DFT results

Sr2Zn2TiN4 (P-3m1) by DFT (r2SCAN) → E_form -0.68 eV/atom
BaCu3SbO5 (C2/m) by DFT (r2SCAN) → E_form -1.41 eV/atom
CuZr2MoN4 (Cmc21) by DFT (r2SCAN) → E_form -1.13 eV/atom
LiNbFeGa (F-43m) by DFT (r2SCAN) → E_form -0.14 eV/atom